Simulation summary

compound; symmetry; case; functional; remark; result
Ta-Ni-Al compound Ta2NiAl3; P6_3/mmc; -; EAM (force field); doubtful: it relaxed to a cell whose proportions differ from the given one's by over 8%; "Hill-averaged shear modulus G_H 33.87 GPa; isotropic Young's modulus in the Voigt–Reuss–Hill (VRH) scheme 93.09 GPa; c11 166.4 GPa; c12 96.35 GPa; c13 98.69 GPa; c33 193.5 GPa"
Ti-Pd-Zn compound TiPd2Zn3; P4mm; (110)-oriented surface, 9.0-Å-thick slab; PBEsol+DMFT; -; "largest local d moment surviving at long times in the paramagnet 0.903 μB; max. instantaneous d moment 1.887 μB; quasiparticle mass renormalization 1.454"
Ti-Co-Zn compound Ti4CoZn3; P4/mmm; -; DFT-PBEsol; -; incompressibility 140 GPa
ZnAl2Se3Te; P1; Ag substituting for Zn, 1 in 5; RS-DDH; -; "calculated largest E_g near the Fermi energy 2.106 eV; calculated electronic gap between occupied and empty levels 0.735 eV; total magnetic moment per cell 1 μB; maximum local spin moment 0.319 μB"
CoNi2Ga6; P-3m1; (10-10) surface, 6.9 Å film; DFT-r2SCAN; -; work function Φ 4.49 eV
AuAg4In; Cmmm; (100) surface, 6.1 Å film; DFT (LDA); -; work function Φ 4.79 eV
In-Sn compound In5Sn6; C2/m; (110)-oriented surface, 16.2-Å-thick slab; DFT-r2SCAN; -; surface energy per unit area 0.36 J m⁻²
Ba-Pd-Zn compound Ba6Pd2Zn; P-31m; (11-20)-oriented surface, 7.9-Å-thick slab; DFT-r2SCAN; -; density of states within about 0.2 eV of the Fermi energy 0.896 states/eV per atom
(100) MnTl2SiSe4 surface; I-42m; 7.9-Å-thick slab; DFT-HSE06; not the ground state; surface energy per unit area 0.13 J m⁻²
InGa4As2Sb3; Cm; -; DFT-HSE06; -; "calculated largest E_g near the Fermi energy 0.415 eV; calculated electronic gap between occupied and empty levels 0.415 eV"
(100) ordered Si0.5Ge0.25Sn0.25 surface; Ama2; 12.1 Å film with H-terminated surfaces; TPSS; -; E_vac − E_CBM 3.71 eV
Mn-Cu-Au-Ga compound Mn12Cu11AuGa12; P-62m; -; DFT-HSE06; -; "density of states within about 0.4 eV of the Fermi energy 0.320 states/eV per atom; spin polarization near E_F -51.15 %; maximum local spin moment 4.040 μB"
TiCu2; P6/mmm; (10-10) surface, 10.9 Å film; EAM (force field); -; surface energy per unit area 1.65 J m⁻²
CdSnSeTe; R3m; sheet, 3 layers; r2SCAN+D3(BJ); -; density of states within about 0.2 eV of the Fermi energy 0.124 states/eV per atom
r-Al2Ti; -; neutral vacant Ti site, 24-atom host supercell; DFT-PBEsol; -; density of states within about 0.4 eV of the Fermi energy 0.468 states/eV per atom
titanium aluminum cadmium phosphide Ti12Al3CdP2; P-6; -; DFT-r2SCAN; -; atomic volume 16.5 A^3/atom
BaCrO4; I41/amd; (110) surface, 5.6 Å film; DFT-HSE06; -; surface energy per unit area 0.32 J m⁻²
gallium aluminum antimonide GaAl2Sb3; P2; Zn at the Ga position, 1 out of 4; PET-OMAD-S (machine-learned potential); -; energy of substitution 0.47 eV
Pt-Ag compound Pt2Ag3; P4_2/m; -; EAM (force field); -; lowest ω_opt(Γ) (< 0 if imaginary) 73.22 1/cm
(101) La2SbO2 surface; I4/mmm; 11.5-Å-thick slab; DFT-r2SCAN; doubtful: the cells may differ in a second way, such as a distortion that only some of them made, so their differences needn't come from the stated change; work function Φ 1.95 eV
Ag4Cu; P4/nmm; (101) surface, 11.3 Å film; DFT-PBEsol; -; surface energy per unit area 1.19 J m⁻²
Ba-Au-Cu compound Ba2AuCu; R3m; -; SevenNet-0 (machine-learned potential); -; ΔH_f -0.43 eV per atom
TlHCl2; P2_1/m; Pb at the Tl position, 1 out of 8; DFT (LDA); doubtful: it includes the strain energy of another functional's geometry; energy of substitution 1.05 eV
samarium cobalt germanide SmCo2Ge2; I4/mmm; (101)-oriented surface, 3.7-Å-thick slab; PBEsol+SOC; -; surface energy per unit area 1.76 J m⁻²